{"formula": "PtHf2S3Se3", "sg": "Cm", "case": "sheet, 2 layers thick", "xc": "optB88-vdW", "E_vac − E_CBM [eV]": 4.95}
{"formula": "Ta2O5 (tantala)", "sg": "Cmmm", "case": "Ti_i^×, 28-atom supercell, referenced to the pure elements", "xc": "vdW-DF3-opt1", "remark": "doubtful: it includes the strain energy of another functional's geometry", "formation enthalpy [eV]": 0.25}
{"formula": "TiS", "sg": "P63/mmc", "case": "Bi substituting for Ti, 1 in 18", "xc": "DFT-LDA", "density of states N(E) averaged over approximately E_F ± 0.4 eV [states/eV per atom]": 0.685}
{"formula": "beta-Zn2V2O7", "sg": "C2/m", "case": "Co substituting for V, 25% Co", "xc": "HSE06 hybrid DFT", "calculated maximum gap around the Fermi energy [eV]": 2.444, "calculated E_LUMO − E_HOMO [eV]": 2.444}
{"formula": "SrN", "sg": "C2/m", "case": "(001) surface, 13.3 Å film", "xc": "HISS", "remark": "doubtful: it includes the strain energy of another functional's geometry", "surface energy σ [J/m^2]": 0.53}
{"formula": "Ba3In5", "sg": "P63/mmc", "case": "Ga substituting for In (3-fold site), 1 in 20", "xc": "DFT (PBEsol)", "substitution energy [eV]": 0.13}
{"formula": "SiS2-type beryllium bromide", "case": "Se_Br, Se doping level: 12.5%", "xc": "r2SCAN+D3(BJ)", "a [angstrom]": 5.293, "lattice parameter b [angstrom]": 10.67, "lattice parameter c [angstrom]": 5.504, "⟨d⟩ from the doped site to its 2 NNs [angstrom]": 2.200, "atomic volume change ΔΩ/Ω_0 [%]": -1.927}
{"formula": "Al5P2Sb3", "sg": "Imm2", "case": "(100) slab, slab thickness = 4.2 Å", "xc": "HSE06 hybrid DFT", "surface energy σ [J/m^2]": 0.55}
{"formula": "NbTiZr2N4", "sg": "P4mm", "case": "Va_N^× (next to 1 Ti and 5 Zr), calculated in a cell of 32 atoms", "xc": "rMS-RPBEl", "density of states N(E) averaged over approximately E_F ± 0.4 eV [states/eV per atom]": 0.396}
{"formula": "InNbTa", "sg": "I4mm", "case": "(100) slab, slab thickness = 6.9 Å", "xc": "HSE06 hybrid DFT", "density of states N(E) averaged over approximately E_F ± 0.2 eV [states/eV per atom]": 0.541}
{"formula": "B20 AlPt", "sg": "P213", "case": "Ru_Pt, 1 out of 16", "xc": "rev-vdW-DF2", "density of states N(E) averaged over approximately E_F ± 0.4 eV [states/eV per atom]": 0.329}
{"formula": "Mn2Ga3", "sg": "P4/m", "xc": "DFT (PBEsol)", "E_f [eV/atom]": -0.10}